Re diffusion via vacancies in RuTi [Pm-3m] (Ti-site substitutional–vacancy pair, vacancy also on the Ti site) was studied in RPBE on r²SCAN geometries (remark: not checked against measurements; activation energies built on it missed their lab check), where its migration barrier (in all three dimensions) equals 3.42 eV and its top of the highest hop in which the guest moves (above the lowest guest-vacancy pair) equals 3.42 eV.
Within harmonic transition-state theory on rev-vdW-DF2, the reaction Ni(EtCp)2* → Ni(cyclo[C(CHCH3)CHCHCHCH])(EtCp)* + H* on Ni-terminated δ-Ni2Si(100) (axes b < a < c) (remark: this method missed its lab check on barriers; an adsorbate's ring lies on the surface, and has nearly left its metal) is found to have a log10 of the backward rate constant in s⁻¹ (300 °C, per site at unit coverages) of -13.1.
Within r²SCAN molecular dynamics, one impact of a neutral 25 eV Ar atom on initially clean buckled-dimer Si(100)-p(2×2) with 8.5 F atoms added per nm² (normal incidence, aimed 0.1 Å from the highest Si atom, on a line passing 0.78 Å from an F 1.4 Å above the top and 0.10 Å from an Si at the top, slab at 0 K) (remark: one trajectory, not a mean) is found to have a kinetic energy of the atoms that stay (at the run's end, after 539 fs) of 6.64 eV, a gain in potential energy (at the run's end, after 539 fs) of 10.28 eV and an energy carried off by the damping that stands for the surrounding solid (at the run's end, after 539 fs) of 7.94 eV.
polar orthorhombic (Pca21) Hf0.75Zr0.25O2 with Sr on 3.12% of the cation sites and compensating vacancies on 1.56% of the O sites (stress-free, one quasi-random Hf23Zr8SrO63 cell, uniform polarization reversal through the tetragonal structure) was studied in r²SCAN+rVV10 (remark: this method missed its lab check; real films switch at far lower fields), where its intrinsic coercive field from the path's steepest slope (forward) equals 13.5 MV/cm and its intrinsic coercive field from the path's steepest slope (backward) equals 10.3 MV/cm.